Calculated properties

At the r²SCAN level, an In atom (bonded to 5 O; to 6 O without the defect; 3.07 Å from the defect) at an O vacancy (charge 0; the missing O was bonded to 2 In and 1 Ga; nearest metals In at 1.5 Å, Ga at 1.9 Å, Zn at 3.0 Å, In at 3.1 Å and Ga at 3.4 Å) in low-density a-InGaZnO$_4$ model with ρ = 4.75 g·cm⁻³ (remark: not checked against measurements; a learned potential made the glass; includes a lasting rearrangement of the glass; with the core hole its sign may differ) shows an initial-state indium 1s core-electron binding energy minus its mean value in the film without defects of -0.16 eV and an initial-state ΔBE(In 1s) vs. the same atom without the defect of 0.01 eV.
According to r²SCAN, an In atom (bonded to 5 O; 3.72 Å from the defect) at an O vacancy holding one H (charge -1; as H on metal; the missing O was bonded to 2 Ga and 1 Zn; nearest metals Ga at 1.7 Å, Ga at 1.9 Å, Zn at 2.4 Å, Ga at 2.6 Å and Ga at 3.7 Å) in amorphous In-Ga-Zn-O (In:Ga:Zn = 2:1:1) (remark: not checked against measurements; a learned potential made the glass; the structure isn't a minimum in HSE06; metals trap two of the electrons, and in HSE06 such forms are almost never as stable as charge +1; without the cell's charged background, about 0.2 eV higher per unit of positive charge; with the core hole its sign may differ) has an initial-state indium 1s core-electron binding energy minus its mean value in the film without defects of -0.26 eV and an initial-state ΔBE(In 1s) vs. the same atom without the defect of 0.03 eV.
According to r²SCAN, an In atom (bonded to 6 O; 3.97 Å from the defect) at interstitial H (charge -1; as H on metal; nearest metals In at 1.9 Å, In at 2.0 Å, In at 2.7 Å, In at 2.9 Å and In at 3.4 Å) in amorphous In-Zn oxide (In:Zn = 5:1) (remark: not checked against measurements; a learned potential made the glass; usually not the lowest form at this charge; includes a lasting rearrangement of the glass; without the cell's charged background, about 0.2 eV higher per unit of positive charge; with the core hole its sign may differ) has an initial-state indium 1s core-electron binding energy minus its mean value in the film without defects of -0.32 eV and an initial-state ΔBE(In 1s) vs. the same atom without the defect of 0.03 eV.
At the r²SCAN level, an In atom (neighbours O at 2.10, 2.21, 2.22 and 2.28 Å; H at 1.77 Å; nearest metal Ga at 3.29 Å; 1.77 Å from the defect) at interstitial H (charge -1; as H on metal; nearest metals In at 1.8 Å, Ga at 2.7 Å, In at 2.8 Å, Ga at 2.9 Å and Ga at 3.1 Å) in amorphous InGaO_x (In/Ga = 1/1) (remark: not checked against measurements; a learned potential made the glass; usually not the lowest form at this charge; without the cell's charged background, about 0.2 eV higher per unit of positive charge; with the core hole its sign may differ) shows an initial-state indium 1s core-electron binding energy minus its mean value in the film without defects of -0.11 eV and an initial-state ΔBE(In 1s) vs. the same atom without the defect of -0.18 eV.